tetragonal zirconium(IV) silicate in I41/amd, La_Zr–H_i complex, charge -1, spin 1/2, about C1 symmetry, nucleus: O with 1 Si at 1.61 Å and 2 Zr at 2.18 to 2.21 Å, 2.21 Å from the atom with the most spin by HSE06 (remark: this charge is never the stable one) -> principal component of A(¹⁷O) with the smallest absolute value 1.06 MHz, intermediate-magnitude principal value of the ¹⁷O hyperfine tensor 7.79 MHz, ¹⁷O principal hyperfine coupling constant (largest in magnitude) 8.23 MHz, core correction A_1c to the ¹⁷O Fermi-contact hyperfine coupling 0.98 MHz
isolated Zr adatom on the fully condensed, siloxane-capped α-quartz SiO2(0001) surface by r2SCAN+rVV10 -> closest O separation at the energetically most favourable adsorption site 2.67 angstrom, perpendicular height over the clean surface's highest atom, in the most favorable site 1.91 angstrom, Bader charge at the most stable site 0.21 e, absolute value of the Hirshfeld-projected spin moment on the adatom, most stable site 3.49 μ_B
β-Si3N4(0001) slab with 6.0 NH2 and 6.0 NH surface sites per nm², reaction N-Ta(NMe2)4* + NH3 + NH3 → N-Ta(NH2)(NMe2)3* + HNMe2 + NH3 (co-reactant's ligand exchange; following N-H* + Ta(NMe2)5 → N-Ta(NMe2)4* + HNMe2; the grafted Ta is bonded to one NH of the surface), simulation cell of area 1.50 nm² by transition-state theory on r2SCAN+rVV10 (remark: this method missed its lab check on barriers) -> base-10 log of the elementary-step rate constant, in s⁻¹, from the adsorbed initial state at 100 °C -0.7, base-10 log of the elementary-step rate constant, in s⁻¹, from the adsorbed initial state at 200 °C 1.5, base-10 log of the elementary-step rate constant, in s⁻¹, from the adsorbed initial state at 300 °C 2.9, base-10 log of the elementary-step rate constant, in s⁻¹, from the adsorbed initial state at 400 °C 3.9
gaseous AlMe2F, name: fluorodimethylaluminium by binary-encounter-Bethe (BEB) theory on G0W0 levels//ωB97X-D3(BJ) (remark: not checked against measurements) -> total electron-impact ionization cross section at 12 eV 0.172 Å², total electron-impact ionization cross section at 15 eV 0.910 Å², total electron-impact ionization cross section at 20 eV 3.25 Å², total electron-impact ionization cross section at 30 eV 6.61 Å², total electron-impact ionization cross section at 50 eV 9.40 Å², total electron-impact ionization cross section at 70 eV 10.1 Å²
4H-SiC in P63mc, Mg on Si's site next to interstitial O, in its lowest form at each charge by r²SCAN (remark: not checked against measurements) -> relaxation volume ΔV_rel of the 0 charge state 16.0 Å3, strain derivative of the formation energy in charge state 0 under tensile biaxial strain in the (001) plane -337 meV/%, strain sensitivity of the defect formation energy under [100] uniaxial tensile stress, signed minimum over orientations (q = 0) -142 meV/%, strain derivative of the defect formation energy for uniaxial stress along [100] (tensile strain positive), charge state 0, maximum over defect orientations -122 meV/%
TiN(111) with a complete NH monolayer at the would-be N positions, C atom (in C5H5Mg; bonded to H, 2 C and Mg; one of 5 alike) of the adsorbed product of the step N-H* + MgCp2 → N-Mg(C5H5)* + CpH, θ = 1.08 nm⁻² by r2SCAN on r2SCAN+rVV10 geometries (remark: an idealized termination; the product may have lower forms; the hole is probably overscreened in this small cell) -> C Bader charge (core-hole state, incl. hole charge) -1.29 e, Bader electron gain ΔN of the adsorbate in response to core ionization (overestimates the transferred charge) 0.45
a shorted capacitor of polar (Pca21) Hf0.5Zr0.5O2 (111) between Ru(0001) electrodes, 6 cation planes thick, ordered alloy, hcp Ru strained to fit the film, abrupt single-domain model, polarization counted from cubic fluorite, with Pt in place of the metal of the electrode's first plane at its top interface, polarized away from the top interface, at the interface that the polarization points toward by r2SCAN+rVV10 (remark: not checked against measurements) -> interfacial Hf–Ru contact density (Hf in the film, Ru in the electrode) 13.3 per nm², smallest interatomic separation between film-side Hf and electrode-side Ru 3.01 angstrom, mean contact distance d(Hf_film–Ru_electrode) 3.31 angstrom
HfZrO4 in Pc, Ta on Hf's site, net spin 1 μB at charge -2 and 0 μB at charge -3 by HISS (remark: one charge is never the lowest (negative U); a lower electronic state was found; the host also self-traps holes; such values missed their lab check) -> emission FWHM at 0 K for hole capture in charge state -3 0.39 eV
N,F-codoped polar orthorhombic Hf0.5Zr0.5O2 (Pca2_1) with N on 3.12% and F on 3.12% of the anion sites, unstressed, disorder represented by a single Hf16Zr16O60N2F2 quasirandom cell by LDA -> average clamped static dielectric constant 22.4, ε_aa(0) at fixed strain, a being the long axis 20.0, strain-clamped static dielectric constant ε_bb 23.9, static k value along the polar c axis at fixed strain 23.3
bulk CuI crystal in F-43m, etch reaction CuI(s) + 2 PMe3(g) → CuI(PMe3)2(g) by ωB97M-V//r2SCAN+rVV10 (remark: only r2SCAN+rVV10 has a lab check's verdict) -> ΔE_overall per atom removed -0.54 eV
gas-phase ligand exchange MoO2(acac)2 + Al(CH3)3 → MoO2(acac)(CH3) + Al(acac)(CH3)2, acac: acetylacetonate by transition-state theory with Eckart tunneling on PW6B95-D3(BJ)//ωB97X-D3(BJ) (remark: not checked against measurements; overstated, as the saddle lies below the reactants) -> base-10 logarithm of the limiting high-pressure rate constant k_∞ in cm³ molecule⁻¹ s⁻¹ at 100 °C -14.0, base-10 logarithm of the limiting high-pressure rate constant k_∞ in cm³ molecule⁻¹ s⁻¹ at 200 °C -14.4, base-10 logarithm of the limiting high-pressure rate constant k_∞ in cm³ molecule⁻¹ s⁻¹ at 300 °C -14.7, base-10 logarithm of the limiting high-pressure rate constant k_∞ in cm³ molecule⁻¹ s⁻¹ at 400 °C -14.8
gas-phase ligand exchange TaCp(CO)4 + AlCl3 → TaCl(CO)4 + AlCpCl2 by ωB97M-V//ωB97X-D3(BJ) (remark: not checked against measurements) -> singlet TS enthalpy at 298 K with respect to the isolated reactants (step 1 of 2) 63.6 kJ mol⁻¹
clean AlN(10-10), reaction AlCl3(g) → AlCl2* + Cl* (dissociative adsorption; AlCl2 goes to the N atom and Cl to the Al atom) at two top atoms that face each other across a trough (bare Al and bare N), 1.23 nm² cell by HSE06-D3(BJ)//r2SCAN+rVV10 (remark: not checked against measurements) -> adsorption energy E_ads of the reactant (negative = exothermic) -4.62 eV, reaction energy ΔE_r with respect to the isolated reactants -4.42 eV
adsorbed CH3NCH2 on Pt(111) by detailed balance with unit sticking on optB88-vdW//rev-vdW-DF2 (remark: the same calculation in rev-vdW-DF2 missed its lab check on binding energies) -> desorption rate constant at 200 °C, log10(k/s⁻¹) 2.6, desorption rate constant at 300 °C, log10(k/s⁻¹) 5.3, desorption rate constant at 400 °C, log10(k/s⁻¹) 7.2
monoclinic zirconium oxide, In_Zr defect, charge +1, spin 1, about C1 symmetry, nucleus: In with 6 O at 2.08 to 2.34 Å, part of the defect, 2.21 Å from the atom with the most spin by HSE06 (remark: a lower, rearranged state exists; the isotropic part lacks core polarization) -> Fermi contact hyperfine parameter a of ¹¹⁵In -102 MHz, b(¹¹⁵In) (A∥ = a + 2b) 1.54 MHz
B1 magnesium monoxide, Cr_Mg defect, neutral defect with 4 unpaired electrons, concentration 1 × 10²⁰ cm⁻³ by r2SCAN + T-matrix and Boltzmann transport (remark: this method missed its lab check; leaves out scattering by the defect's spin or reorientation; may not be converged in the phonon mesh) -> phonon thermal conductivity at 300 K with the defect's mass mismatch but unchanged force constants 47.5 W m-1 K-1, phonon thermal conductivity at 300 K with defect-induced force-constant changes but no mass difference 45.9 W m-1 K-1
cubic boron arsenide in F-43m, Br-on-As substitution by DD-RSH-CAM -> maximum stable charge state 2 e, lowest stable charge state 0.00 e
a-InGaO (In:Ga = 1:5), O atom (of a hydroxyl; neighbours Ga at 1.90 Å (which has 4 O), In at 2.27 Å (6 O), In at 2.35 Å (6 O); H at 0.972 Å; 0.97 Å from the defect) at interstitial H (charge +1; as a hydroxyl; nearest metals Ga at 2.3 Å, In at 2.6 Å, Ga at 2.7 Å, In at 2.9 Å and In at 2.9 Å) by r2SCAN with half a core hole (remark: such values missed their lab check; a learned potential made the glass) -> O K-edge absorption onset shift relative to the same atom without the defect 2.38 eV, ΔE_centroid (O K-edge XAS, relative to the same atom without the defect) 1.47 eV
pristine W(110) slab, band of the antisymmetric C-H stretch of CH3 bonded to Si and W (2 modes per cell) at the reacting site after the step SiMe3(NMe2) → SiMe3* + NMe2*, simulation cell of 1.1 nm² by rev-vdW-DF2 (remark: such values missed their lab check in r2SCAN+rVV10; the product may have lower forms) -> intensity-weighted harmonic frequency ΣI_iω_i/ΣI_i 3010 cm-1
unsupported 6-cation-layer ZrO2 (-111) slab cleaved from the monoclinic P21/c phase, barium doping in the second cation plane, 1 Ba in place of Zr plus 1 O vacancy per 44 Å², bare surfaces by LDA on r2SCAN+rVV10 geometries (remark: not checked against measurements) -> solution energy per barium atom from rock-salt BaO, releasing monoclinic ZrO2 1.245 eV per Ba, Δ(E_vac,near − E_vac,far) on doping (faces near to and far from the dopants) -0.37 eV
wurtzite Al0.67Sc0.33N(0001) thin-film capacitor with its top and bottom Pt(111) electrodes shorted together, 8 cation planes thick, ordered alloy with zigzag chains of the rarer cation, fcc Pt strained to fit the film, abrupt single-domain model, polarized from bottom to top, with one added N atom in the layer of cation plane 7 from the bottom, one per 55 Å², neutral cell by PBEsol with a finer k-mesh on r2SCAN+rVV10 geometries (remark: not checked against measurements) -> ΔE_f(added N), N2 reference at 0 K, uncorrected 2.58 eV
InP(110)-supported Au_4 cluster (bare support), most stable horizontal arrangement by r2SCAN+rVV10 (remark: the flat form isn't level) -> minimum Au-Au interatomic distance in the cluster 2.58 angstrom, minimum distance to surface P atoms 2.29 angstrom, total Bader charge of the cluster -0.71 e, cluster net spin magnetic moment from Hirshfeld analysis 0.0 μ_B, cluster–support adhesion energy, E_adh (gas-phase cluster fixed in the adsorbed geometry as reference, positive for binding) 6.67 eV
O-site Cl dopant in amorphous InGaZnO (In/Ga/Zn = 5/1/6), O site, d(O–Zn) = 1.94, 1.97, 2.03 Å and d(O–In) = 2.10 Å in the defect-free cell by HISS (remark: a learned potential made the glass; not checked against measurements; one site in one model; includes a lasting rearrangement of the glass) -> Fermi level, counted upwards from the conduction band minimum, at which the ion takes two electrons and parts into a neutral O vacancy and a distant ion (charge +1) 0.77 eV
In-Ga-Zn oxide (amorphous, 5:1:3 metal atomic ratio), metal atom (of those within 4 Å) whose 1s level changes most at an O vacancy (charge +2) by LAK ΔSCF on r2SCAN geometries (remark: not checked against measurements; a learned potential made the glass; without the cell's charged background, about 0.2 eV higher per unit of positive charge; some sites aren't minima in HSE06; some sites include a lasting rearrangement of the glass) -> avg. ΔBE(In 3d) (13 In sites, vs. mean In BE of the defect-free film) 0.34 eV, lowest In 3d binding energy shift among 13 In sites with respect to the In average in the defect-free film -0.08 eV, In 3d BE shift vs. the defect-free film's In mean (highest of 13 sites occupied by In) 1.07 eV
a single Cr adatom at a B step (with a triangular microfacet) of Ir(111) by transition-state theory on PBEsol with r2SCAN+rVV10's prefactor (remark: the same calculation in r2SCAN+rVV10 missed its lab check on barriers) -> k_edge per path for hopping along the step foot (T = 25 °C) 930000 s⁻¹, k_edge per path for hopping along the step foot (T = 100 °C) 1.7e+07 s⁻¹, k_edge per path for hopping along the step foot (T = 250 °C) 4.7e+08 s⁻¹, k_edge per path for hopping along the step foot (T = 400 °C) 3e+09 s⁻¹
HCOOH(ads) → CHOH(ads) + O(ads) on chd-precovered (1.3 nm⁻²) Ru(0001), 1.59 nm² cell, chd: 1,3-cyclohexadiene by harmonic transition-state theory on r2SCAN+rVV10//rev-vdW-DF2 (remark: the same calculation in rev-vdW-DF2 missed its lab check on clean surfaces' barriers; the search may have missed a lower arrangement of the layer; any barrier to entering the layer is left out) -> decadic logarithm of the reactive sticking coefficient at 300 °C in the absence of blocking by the layer -2.2
a-InZnO (In:Zn = 1:2), O atom (neighbours Zn at 2.02 Å (which has 5 O), Zn at 2.13 Å (5 O), In at 2.17 Å (5 O), In at 2.19 Å (5 O); 2.45 Å from the defect) at an O vacancy (charge 0; the missing O was bonded to 2 In and 3 Zn; nearest metals Zn at 2.0 Å, In at 2.0 Å, Zn at 2.1 Å, In at 2.2 Å and Zn at 2.5 Å), broadening = 1 eV, energy calibrated to expt. ZnO peak by LAK with a full core hole on r2SCAN geometries (remark: such values missed their lab check; a learned potential made the glass; it may ionize in a larger cell) -> photon energy at which the O K-edge absorption cross section first reaches 0.25 Mb 531.29 eV, O K-edge absorption centroid position in the 528–548 eV window 538.52 eV, O K-edge NEXAFS peak position (1st of 2) 533.4 eV, O K-edge XAS peak position (peak 2 of 2) 540.2 eV
cubic columbium in Im-3m, B_i migration by PBEsol on rescaled r2SCAN geometries (remark: the same calculation in r2SCAN missed its lab check on diffusivities) -> migration energy for three-dimensional diffusion excluding zero-point energy 0.89 eV, E_m for 3D diffusion (incl. r2SCAN ZPE) 0.85 eV
(110)-oriented GaAs with an otherwise clean surface and +3.0% in-plane biaxial strain, reaction H* + H* → H2(g) (recombinative desorption) at two bonded surface atoms (Ga-H and As-H), surface supercell of 1.44 nm² by HSE06-D3(BJ)//r2SCAN+rVV10 (remark: not checked against measurements) -> net reaction energy to the desorbed, separated products 0.25 eV, reaction energy to the adsorbed products, before desorption 0.14 eV, product desorption energy 0.11 eV
gaseous V(O)Et3, name: triethyloxovanadium by B2GP-PLYP-D3(BJ)//ωB97X-D3(BJ) (remark: not checked against measurements; spin-contaminated) -> vertical ionisation energy (VIE) 9.54 eV
zinc-blende ZnS(110), with one H2S for each top Zn, a third of them split into SH and H, etch step *Zn + *SH + HI(g) → *Zn-I + H2S(g) (HI turning SH into H2S), 1.22 nm² cell by r2SCAN+rVV10 (remark: not checked against measurements) -> energy of the separated products relative to the separated reactants -0.68 eV, overall reaction energy at the most favorable site found, separated reactants to separated products -0.70 eV, ΔE from separated reactants to adsorbed products, prior to desorption -0.22 eV
reaction AlH3(N(CH3)3)* → AlH2(N(CH3)3)* + H* on Al-terminated θ-CuAl2(001) precovered with 1.1 hfac per nm², 1.83 nm² cell, hfac: hexafluoroacetylacetonate by harmonic transition-state theory on RPBE//rev-vdW-DF2 (remark: may be too fast, as any rise to the separated fragments isn't counted) -> log₁₀ of the forward rate constant k_f (s⁻¹) at 200 °C 9.3, log₁₀ of the forward rate constant k_f (s⁻¹) at 300 °C 10.0, log₁₀ of the forward rate constant k_f (s⁻¹) at 400 °C 10.5, decadic logarithm of the reactive sticking coefficient at 300 °C in the absence of blocking by the layer -0.2